First-principles data

1. tin monoxide, nanosheet, +1.5% biaxial strain in its plane: PBEsol calculated bandgap 2.7 eV
2. Mo3RuCo2Si3 [P3m1, trigonal]: WC calculated bandgap 0.0 eV
3. ScGe2SbTe5 [P3m1, trigonal], -1% biaxial strain in the (0001) plane: rev-vdW-DF2 atomic volume 29 A^3/atom
4. CdMnS2 [Cm, monoclinic], +2.4% uniaxial strain along [100]: PBEsol atomic volume 23 A^3/atom
5. ordered ScIn0.5Ga0.5O3 [R3, rhombohedral], R3 order with 23% unlike pairs: MACE-MPA-0 (machine-learned potential) atomic volume 12 A^3/atom
6. magnesium silicon nitride [P3m1, trigonal], at 3 GPa: PBE atomic volume 11 A^3/atom
7. Sr2CoZn2F10 [C2/m, monoclinic]: r2SCAN net magnetic moment μ 0.0 μB per atom
8. ordered Hf0.5Zr0.5TaS4 [P422, tetragonal], on the lattice of HfZrTi2S8: PBE (remark: doubtful: the average over energy may be far from the value at the Fermi level itself, and can even change the other way) N(E) within ~0.4 eV of EF 0.557 states/eV per atom
9. lithium aluminum disulfide [R3m, rhombohedral], on the lattice of LiAlSe2: GW (G0W0 from PBE) calculated bandgap 2.9 eV
10. LiCaLaHf3O9 [P3m1, trigonal]: PBE lattice constant a 5.776 angstrom, c-axis lattice parameter 7.284 angstrom, volumetric mass density 6.828 g/cm³, ⟨dNN⟩ 2.078 angstrom
11. InAl2N3 [Immm]: PBE+D3(BJ) (remark: doubtful) me* 0.34 m_e
12. W2MoSi6 [C222, orthorhombic], +4.5% shear strain between [100] and [001]: PBE E(ε) − E(0) 12.06 meV/atom, shear stress σs 6.316 GPa
13. Bi2S2Se [P-3m1, trigonal]: PBE+D3(BJ) volumetric mass density 5.609 g/cm³, ⟨dNN⟩ 2.692 angstrom, lattice constant a 4.412 angstrom, c-axis lattice parameter 9.852 angstrom, mean distance between the bismuth site and the 4 closest atoms 2.729 angstrom
14. TaMo7 [C2/m]: LDA N(E) within ~0.2 eV of EF 0.554 states/eV per atom
15. ZrSiC2 [P3m1]: PBE (remark: doubtful) low-frequency dielectric constant 23
16. ScPb2TaO6 [Pmm2], -2% uniaxial strain along [001]: HSEsol calculated direct gap Eg,dir 3.755 eV
17. Ba4SbNbS8 [C2/m, monoclinic], +2.4% uniaxial strain along [010]: SevenNet-l3i5 (machine-learned potential) E(ε) − E(0) 2.503 meV/atom, σ (uniaxial, tension positive) 1.109 GPa
18. NiAu2In3 [P3m1, trigonal]: PW91 N(E) within ~0.2 eV of EF 0.367 states/eV per atom
19. GeBi2Sb2Te7 [P3m1, trigonal], +1% biaxial strain in the (0001) plane: rev-vdW-DF2 atomic volume 33 A^3/atom
20. Li2GeWS6 [R3, rhombohedral]: PBEsol atomic volume 19 A^3/atom
21. WReS4 [P21/m]: PET-OMAD-S (machine-learned potential) (remark: doubtful: it includes the strain energy of another functional's geometry) ΔHf -0.6 eV per atom
22. SrCaVO4 [I4mm, tetragonal]: LDA lattice constant a 3.699 angstrom, c-axis lattice parameter 12.10 angstrom, volumetric mass density 4.869 g/cm³, ⟨dNN⟩ 2.015 angstrom
23. Ba2F2ClI [P4mm, tetragonal], +1% uniaxial strain along [110]: PBEsol E(ε) − E(0) 0.363 meV/atom, σ (uniaxial, tension positive) 0.436 GPa
24. W2TiMoSe8 [Pmm2], at 0.5 GPa: r2SCAN+D3(BJ) N(E) within ~0.4 eV of EF 0.244 states/eV per atom
25. CoRuGeSi [Pm, monoclinic]: PBE N(E) within ~0.2 eV of EF 0.583 states/eV per atom, spin polarization near the Fermi level -19.42 %, largest local magnetic moment (spin contribution) 0.549 Bohr magnetons
26. Sb2RuFeO6 [C2/m], at 10 GPa: PBE atomic volume 12 A^3/atom
27. TaNbO5 [Pm, monoclinic], +2% uniaxial strain along [001]: LDA (remark: doubtful) me* 0.64 m_e
28. ZrHf2Nb2N5 [Imm2, orthorhombic]: PBE ΔHf -1.4 eV per atom
29. BaCaHf2O6 [I-42m]: MACE-MPA-0 (machine-learned potential) lowest optical phonon frequency at Γ (imaginary shown as negative) -103.4 cm-1
30. SrMg2Bi2 [P-3m1, trigonal], +2.4% uniaxial strain along [11-20]: LDA calculated direct gap Eg,dir 0.508 eV
31. Rb2Se3 [Cmc21, orthorhombic]: GLLB-SC calculated bandgap 1.6 eV
32. Pb3SnO4 [I4mm]: SevenNet-l3i5 (machine-learned potential) (remark: doubtful: it includes the strain energy of another functional's geometry) ΔHf -1.2 eV per atom